Simulation summary

We ran DFT (r2SCAN) on a (1 1 0)-oriented Ba3Ca surface (P4/mmm) (13.5 Å thick film) and found that its WF is 2.43 eV. When the Pb(In) defect (site 3 of 3) in In6AlPSb6 (P1) (1 in every 12 substituted) is calculated with hybrid DFT (HSE06) (remark: doubtful), the total spin moment per cell is 0.000 μ_B and the largest on-site spin moment is 0.000 μ_B. We ran DFT (r2SCAN) on Cr substituting for Ru in RuAl6 (Cmcm) (1 in 4) and found that its cell parameter a is 7.507 Å, its b lattice parameter is 6.493 Å, its c lattice constant is 8.901 Å, its average nearest-neighbor distance at the 10-coordinate dopant site is 2.544 Å and its volumetric strain based on volume per atom is -0.166 %. We ran hybrid DFT (HSE06) on Fe18ReGe17 (P-62m) and found that its N(E) within ~0.4 eV of EF is 0.350 states/eV per atom, its near-EF spin polarization is -2.33 % and its largest on-site spin moment is 2.841 μ_B. We ran hybrid DFT (HSE06) on Pd7CuP2 (I4/mmm) and found that its computed bandgap is 0.00 eV. When Zn substituting for Al in ScCu4Al (F-43m) (1 in 4) is calculated with GAM, the energy of substitution is 0.44 eV. When a sheet of WMoS2Se2 (Pmc21) (2 layers) is calculated with rev-vdW-DF2, the ionization energy is 5.44 eV. We ran DFT (r2SCAN) on the Se(Te)^{0} defect (site 4 of 4) in MgZn5Se2Te4 (P3m1) (pure-element reservoirs, 36-atom supercell) and found that its defect formation energy is -0.50 eV.